r²SCAN predicts that CeGa3Pd (Cmcm) has a Ce 5d orbital occupancy per atom of 2.1, a Ce 5d-band center vs. EF (occupied states) of -2.54 eV, a Ce 4f orbital occupancy per atom of 1.2, a Ce 4f-band center vs. EF (occupied states) of -0.40 eV, a Pd 4d orbital occupancy per atom of 9.2 and a Pd 4d-band center vs. EF (occupied states) of -3.63 eV.
r²SCAN gives SrAg3Cd2 (P6/mmm) a N(EF) of 0.33 per eV per atom.
r2SCAN+rVV10 predicts that AgBa2N (Cmcm) has a heat of formation of -0.5 eV/atom.
r²SCAN gives Sc3Ir2CuAl3 (P-62m) an unscreened Drude ħω_p of 4.59 eV, a minimum Drude plasma frequency over polarization directions of 3.23 eV, a lowest bulk plasmon energy of 15.50 eV, a plasmonic quality factor −ε1/ε2 at 633 nm of 0.22, an absorptance averaged over the solar spectrum in the opaque limit of 37 % and a T_vis of a 10 nm film of 23 %.
r²SCAN gives AgGaPd2Sc4 (R-3m) an average net Bader charge per Sc atom of 1.56 e, an average net Bader charge per Pd atom of -1.78 e, an average net Bader charge per Ag atom of -1.35 e and an average net Bader charge per Ga atom of -1.31 e.
r2SCAN shifted to the HSE06 gap+SOC gives Cs2BiBr5 (Pnma) a threshold energy for direct absorption of 1 per micrometer of 3.02 eV, a calculated energy difference ΔE (absorption onset minus band gap) of 0.00 eV, a threshold energy for direct absorption of 10 per micrometer of 3.04 eV, a direct-transition absorption coefficient α(589 nm) of 0.00 per μm and a theoretical maximum power conversion efficiency of a 0.5 μm thick solar cell from direct absorption of 4.3 %.
r²SCAN gives CuF6LiNa2 (P2_1/c) a Na-site Vzz of -0.55 ×10²¹ V/m², an EFG asymmetry parameter η at the Na site of 0.20, a magnitude of the Na quadrupole coupling constant of 1.38 MHz, a highest Na NQR frequency of 0.694 MHz, a Li-site Vzz of -0.02 ×10²¹ V/m² and an EFG asymmetry parameter η at the Li site of 0.58.
r2SCAN+rVV10 shifted to the HSE06 gap gives CdCl6K2Pb (P4mm) an ordinary refractive index at 589 nm of 1.83 and a n (E ∥ c, λ = 589 nm) of 1.86.
r²SCAN gives RhSbO4 (Cmmm) a Rh-site Vzz of -2.60 ×10²¹ V/m², an EFG asymmetry parameter η at the Rh site of 0.10, a Sb-site Vzz of -11.2 ×10²¹ V/m², an EFG asymmetry parameter η at the Sb site of 0.89, a magnitude of the Sb quadrupole coupling constant of 147 MHz and a highest Sb NQR frequency of 39.7 MHz.
r²SCAN predicts that ScCo2NiB (P4/mmm) has a magnitude of the Co quadrupole coupling constant of 49.8 MHz, a highest Co NQR frequency of 10.7 MHz, a Ni-site Vzz of -0.23 ×10²¹ V/m², an EFG asymmetry parameter η at the Ni site of 0.00, a magnitude of the Ni quadrupole coupling constant of 0.904 MHz and a highest Ni NQR frequency of 0.452 MHz.
r²SCAN predicts that C3NTi8 (P6_3mc) has a G-modulus of 86.9 GPa, a modulus of elasticity of 222 GPa, a transverse contraction ratio of 0.28, a density ρ of 4.62 g/cm^3, a modulus of hydrostatic compression of 164 GPa and a Ranganathan–Ostoja-Starzewski anisotropy index of 0.24.
r²SCAN predicts that Zr2Ir3Si (R-3m) has a N(EF) with SOC of 0.50 per eV per atom and a SOC-corrected cohesive energy of 6.82 eV/atom.
r²SCAN predicts that hexagonal close-packed elemental rhodium has a Rh-site Vzz of 0.88 ×10²¹ V/m² and an EFG asymmetry parameter η at the Rh site of 0.00.
r²SCAN gives GaPt4TiZn2 (P4/mmm) an interband contribution to ε2 at 3 eV of 18 and an interband contribution to ε2 at 5 eV of 8.9.
r²SCAN gives SrTiPt2Al (I-4m2) a CIELAB lightness L* of 76, an a* value of -1, a CIELAB b* (+ yellow, − blue) of -2 and a metric chroma C*ab of 2.
r2SCAN+U gives Np2O9PbRb3 (P-3m1) an energy above the hull (EAH) of 43 meV per atom and a density ρ of 7.44 g/cm^3.
r²SCAN gives OSiY3 (Pnma) a G-modulus of 56.2 GPa, a modulus of elasticity of 139 GPa, a transverse contraction ratio of 0.24, a density ρ of 4.96 g/cm^3, a modulus of hydrostatic compression of 88.0 GPa and a Ranganathan–Ostoja-Starzewski anisotropy index of 0.14.
r²SCAN predicts that MnPd4Ti3 (P4/mmm) has a V/N of 15 Å³ per atom.
r2SCAN+U gives CoCs2O3 (Cmce) an n-type DOS effective mass of 18 m_0, a Nc at 300 K of 1.9e+21 cm^-3, a separation between the lowest conduction band and the next one of the same spin of 0.00 eV, a hole effective mass mp* of 32 m_0, a valence band DOS mass of 24 m_0 and a valence-band effective DOS at 300 K of 2.9e+21 cm^-3.
r²SCAN predicts that Mg3RhZn (Pmmn) (remark: metallic, and in good metals electrons carry most of the heat) has a ratio of bulk modulus to shear modulus of 4.37, a compressional wave velocity of 4.42 km s⁻¹, a transverse sound velocity of 1.85 km s⁻¹, an average speed of sound of 2.09 km s⁻¹, a TD of 237 K and a minimal lattice thermal conductivity (k_min) of 0.66 W m-1 K-1.
r²SCAN predicts that LaRu2As2 (I4/mmm) has a real part of the dielectric constant at a wavelength of 633 nm of 8.5 and an imaginary dielectric function ε2(633 nm) of 15.
r2SCAN+U gives CaCoO8Se2 (R-3) a heat of formation of -1.4 eV/atom.
r²SCAN gives Al2Au2La (P4/nmm) a heat of formation of -0.8 eV/atom.
r²SCAN gives Pd9Sn2Zr (P4/mmm) a calculated fundamental gap including spin–orbit effects of 0.00 eV.
r²SCAN predicts that C2N3Rb (P2_1/c) has an average Bader volume of Rb of 27.3 Å3, an average Bader volume of C of 6.4 Å3 and an average Bader volume of N of 18.8 Å3.
r²SCAN gives Gd3ONS2 (C2/m) an effective electron mass in the b direction of 0.43 m_0, an electron effective mass m* parallel to the reciprocal axis a* of 6.2 m_0 and an electron effective mass along c of 20 m_0.
r2SCAN+U gives F12NiRb2Rh3 (R-3m) a V/N of 16 Å³ per atom.
r²SCAN predicts that Cu2Ga2Sc (P4/nmm) has a shortest Cu–Ga bond length of 2.30 Å and a shortest Sc–Cu bond length of 2.96 Å.
r2SCAN+rVV10 shifted to the HSE06 gap predicts that Br4I2K2Se (I4/m) has a calculated energy difference ΔE (absorption onset minus band gap) of 0.26 eV, a threshold energy for direct absorption of 10 per micrometer of 2.56 eV, a direct-transition absorption coefficient α(589 nm) of 0.00 per μm and a theoretical maximum power conversion efficiency of a 0.5 μm thick solar cell from direct absorption of 11.9 %.
r2SCAN+U gives CsI6Np (R-3m) an average net Bader charge per Cs atom of 0.87 e, an average net Bader charge per Np atom of 1.93 e and an average net Bader charge per I atom of -0.47 e.
r²SCAN gives Au2Sn2Zn (P2_1/m) (remark: metallic, and in good metals electrons carry most of the heat) a ratio of bulk modulus to shear modulus of 4.09, a compressional wave velocity of 3.01 km s⁻¹, a transverse sound velocity of 1.29 km s⁻¹, an average speed of sound of 1.46 km s⁻¹, a TD of 158 K and a minimal lattice thermal conductivity (k_min) of 0.41 W m-1 K-1.
r²SCAN predicts that ZrMnIr2 (P4/mmm) has a V/N of 16 Å³ per atom.